Computed values

Compound & Case & Method & Remark & Segregation energy from a substitutional site in bulk Rh (negative if bound) [eV] \\
\hline
fcc Rh Σ9 (221)[1-10] symmetrical tilt grain boundary with Zr impurity & Rh substitutional site, 2.4 Å off the boundary plane, 1 solute/0.87 nm² & r2SCAN meta-GGA & this method missed its lab check & -0.06 \\